ωB97X-D3(BJ) gives the product complex of the gas-phase abstraction Ru(cod)(CO)3 + NH2 → Ru(cyclo[CH2CH2CHCHCH2CHCHCH])(CO)3 + NH3 (doublet; cod: 1,5-cyclooctadiene) a distance between the C and H atoms whose bond is broken in the reaction of 2.76 angstrom, a Mayer bond order of the C–H bond broken in the reaction of 0.00, a separation of the nitrogen and hydrogen atoms between which the reaction forms a bond of 1.02 angstrom and a N-H Mayer bond order (bond formed by the reaction) of 0.98. harmonic transition-state theory on rev-vdW-DF2 predicts that the reaction SiH* → H* + Si* on Si-terminated Mo3Si(110) precovered with 4.4 Cl per nm² (1.35 nm² cell) (remark: this method missed its lab check on clean surfaces' barriers) has a log₁₀ of the forward rate constant k_f (s⁻¹) at 200 °C of 9.1, a log₁₀ of the forward rate constant k_f (s⁻¹) at 300 °C of 9.9, a log₁₀ of the forward rate constant k_f (s⁻¹) at 400 °C of 10.4 and a lg(k_rev/s⁻¹) at 300 °C, site-normalised, unit coverages of 11.4.